First-principles data

Th(SO4)(TeO3) (P21/c) | HSE06 hybrid DFT | theoretical band gap: 5.5 eV